Calculated properties

ZnTiN<sub>2</sub> (space group No. 33) by LDA → theoretical maximum bandgap in the neighbourhood of the Fermi energy 2.293 eV, theoretical ε(lowest unoccupied) − ε(highest occupied) 2.293 eV